{"formula": "(100) face of silicon, 2×1 reconstructed and covered with one hydrogen per dimer atom, after gaining 5.1 HCl units per square nanometer", "case": "recoil ejection of SiCl3 from the surface, 4.402 eV of recoil energy imparted along the outward normal to the entire SiCl₃ moiety, attached via 1 Si–Si bond with its Si lying 1.07 Å beneath the topmost atom, 1.18 nm² simulation cell, 0 K, single run", "xc": "r2SCAN molecular dynamics", "normal translational energy of SiCl₃ at t = 20.59 fs [eV]": 3.76, "normal translational energy of SiCl₃ at t = 44.79 fs [eV]": 2.69, "normal translational energy of SiCl₃ at t = 73.39 fs [eV]": 1.63, "normal translational energy of SiCl₃ at t = 112.99 fs [eV]": 0.64, "normal translational energy of SiCl₃ at t = 194.39 fs [eV]": 0.14}